Computed values

Crystal & Symmetry & Case & Functional & Remark & Result & measured \\
\hline
ZnSiN2 & R3m & - & PBE & without LO-TO splitting & highest-frequency Γ mode without LO–TO splitting 989 cm-1 & - \\
triclinic Ge3Sc2Se3Te3 & P-1 & - & PBE & - & calculated gap between the highest occupied and lowest unoccupied levels 0.000 eV & - \\
InGaAlP3 & Cm & - & revPBE & doubtful: it includes the strain energy of another functional's geometry & E_f -0.42 eV/atom & - \\
Al2AsSb & P3m1 & - & PBE & - & me* 0.10 m_0 & - \\
Nb2AlC MAX phase & P63/mmc & - & PBE & - & density of electronic states g(E) within roughly 0.4 eV on either side of the Fermi level 0.352 states/eV per atom & - \\
orthorhombic LaScAl2O6 & Imm2 & (100) slab, t_film = 7.9 Å & LDA & doubtful: the cell's symmetry or starting geometry may have kept it from a lower structure & electron affinity χ 3.65 eV & - \\
monoclinic PbGeBr2I2 & P2/m & freestanding sheet, 2 monolayers & rVV10 & - & ionization potential (IP) 6.41 eV & - \\
orthorhombic HfO2 & Pca21 & (100) slab, t_film = 5.2 Å & PBEsol & - & electron affinity χ 3.37 eV & HfO2 (phase not stated): electron affinity = 2.7 eV \\
Hf & P6/mmm & - & PBE & - & density of electronic states g(E) within roughly 0.4 eV on either side of the Fermi level 0.887 states/eV per atom & - \\
rock salt PbS & - & (001) slab, t_film = 14.8 Å & HSE06 & - & calculated E_gap 1.25 eV & bulk PbS (cubic, Fm-3m): band gap = 0.41 eV (298 K) \\
Ga6PNAs3Sb & Cm & - & RPBE & - & density of electronic states g(E) within roughly 0.4 eV on either side of the Fermi level 0.084 states/eV per atom & - \\
Ti2CGe MAX phase & - & Mo_{Ti}, substituted fraction x = 1/16 & PBEsol & doubtful: it includes the strain energy of another functional's geometry & substitution energy 1.12 eV & - \\
monoclinic ordered Sn0.5Si0.5Ge2N4 & C2/m & - & LDA & - & E_f -0.46 eV/atom & - \\
R8 Ge & R-3 & - & LDA & - & density of electronic states g(E) within roughly 0.4 eV on either side of the Fermi level 0.175 states/eV per atom & - \\
In5P4As & R3m & - & PBE & doubtful: it includes the strain energy of another functional's geometry & E_f -0.20 eV/atom & - \\
LiSr2Ge3 & Pnnm & (010) surface, 11.7 Å film & PBEsol & - & density of electronic states g(E) within roughly 0.2 eV on either side of the Fermi level 0.205 states/eV per atom & - \\